DFT results

1. Ba2Mn3As2O2 (I-4m2), -3% uniaxial strain along [110], other dimensions held: DFT-PBEsol total magnetic moment per atom 0.4 μ_B/atom